Calculated properties

Crystal, Symmetry, System, Method, Remark, Result
m-hafnium oxide, -, "Cu replacing Hf, net magnetization 1 μB (q = 0), 2 μB (q = -1), metastable geometry for q = 0", hybrid DFT (HSE06), the same atoms are lower as another defect; may be a broken-symmetry spin state; the spin is unsure, "ΔQ (0/-1) 2.89 amu^½ Å; max. atomic displacement, 0/-1 0.12 Å"
IGZO, P2/m, "N replacing O paired with an O vacancy, ordered cations, O-site coordination 2 Ga + 2 Zn (2.03 Å mean) and 3 In + 1 Zn (2.12 Å mean), magnetic moment 1 μB at charge +2 and 0 μB at charge +1, metastable structure in charge state +1", DFT (r2SCAN), the pair isn't bound at some charges, "ΔQ (+2/+1) 3.87 amu^½ Å; max. atomic displacement, +2/+1 0.25 Å"
alpha-quartz SiO2, P3221, "Hg on Si's site, net spin 0 μB at charge 0 and 1 μB at charge -1, in a metastable form at charge 0", HISS, -, "ΔQ (0/-1) 10.82 amu^½ Å; max. atomic displacement, 0/-1 0.61 Å"
beta-silicon nitride, -, "Ge replacing Si paired with a N vacancy, at the N site with 3 Si neighbors (average distance 1.73 Å), spin moment 0 μB in the +1 charge state and 1 μB in the 0 charge state, with the +1 charge state in a metastable structure", hybrid DFT (HSE06), -, "ΔQ (+1/0) 2.22 amu^½ Å; max. atomic displacement, +1/0 0.18 Å"
aluminum nitride, -, "H in an interstitial position, net magnetization 0 μB (q = +1), 1 μB (q = 0), metastable geometry for q = +1", HISS, one charge is never the lowest (negative U), "ΔQ (+1/0) 1.91 amu^½ Å; max. atomic displacement, +1/0 1.00 Å"
silicon, -, "substitutional Au impurity paired with a substitutional C impurity, spin magnetic moments of 1 and 2 μB in charge states 0 and -1, respectively", HISS, the spin is unsure, "ΔQ (0/-1) 1.61 amu^½ Å; max. atomic displacement, 0/-1 0.10 Å"
4H-silicon carbide, P63mc, "Au in an interstitial position, net magnetization 0 μB (q = +1), 1 μB (q = 0), metastable geometry for q = +1", hybrid DFT (HSE06), one charge is never the lowest (negative U), "ΔQ (+1/0) 3.48 amu^½ Å; max. atomic displacement, +1/0 0.26 Å"
HfSiO4, I41/amd, "vacancy of Hf, net spin 1 μB at charge +1 and 0 μB at charge 0", hybrid DFT (HSE06), -, "ΔQ (+1/0) 2.60 amu^½ Å; max. atomic displacement, +1/0 0.16 Å"
α-Al2O3, R-3c, "Br on O's site, net spin 1 μB at charge +2 and 0 μB at charge +1, in a metastable form at charge +1", HISS, one charge is never the lowest (negative U), "ΔQ (+2/+1) 1.96 amu^½ Å; max. atomic displacement, +2/+1 0.20 Å"
interstitial H near the interface of amorphous ZrO2 on amorphous Al2O3, -, "3.3 Å into the amorphous ZrO2 from interface 1, bonded to 1 O at charge +1, bonded to 2 Zr at charge -1", hybrid DFT (HSE06), one site in one model; this method missed its lab check; includes rebonding, ΔQ (+1/-1) 8.8 amu^½ Å
monoclinic ZrO2, P21/c, "S on O's site, on the O site with 3 Zr neighbours at a mean 2.09 Å, net spin 1 μB at charge +3 and 0 μB at charge +2, in a metastable form at charge +2", hybrid DFT (HSE06), it has rearranged away from the named sites; one charge is never the lowest (negative U), "ΔQ (+3/+2) 2.38 amu^½ Å; max. atomic displacement, +3/+2 0.23 Å"
gallium nitride, -, "Sb replacing N, spin magnetic moments of 1 and 0 μB in charge states +1 and 0, respectively", DFT (r2SCAN), -, "ΔQ (+1/0) 1.38 amu^½ Å; max. atomic displacement, +1/0 0.08 Å"